Ca$_2$SnN$_2$ (Cmce, orthorhombic) by DFT (r2SCAN) → compression modulus 79 GPa
Pd2O3 (Cmmm) by DFT (r2SCAN) → E$_{form}$ -0.5 eV/atom
MnZrGeN$_3$ (Pc, monoclinic) by DFT (r2SCAN) → E$_{form}$ -0.8 eV/atom
Mn$_3$BC (Cmcm, orthorhombic) by DFT (r2SCAN) → magnetization M 1.5 μ_B/atom
Mn$_2$PdBi$_2$ (P3m1, trigonal) by r²SCAN+rVV10 → average volume per atom 23 Å3/atom
WTc$_2$O$_6$ (P4$_2$/mnm, tetragonal) by r²SCAN+U → average volume per atom 11 Å3/atom
Ag2ScSbO5 (P-1) by r²SCAN+rVV10 → magnetization M 0.0 μ_B/atom
Ca$_3$Co$_5$AlSi$_6$ (Imm2, orthorhombic) by DFT (r2SCAN) → E$_{form}$ -0.5 eV/atom